DFT results

MACE-MPA-0+D3(BJ) (machine-learned potential) gives Ga2AlAs3 (P-4m2) (P-4m2 order with 22% unlike pairs) an energy difference ΔE with respect to the P-4m2 arrangement having 44% dissimilar-atom pairs of 0.355 meV per atom.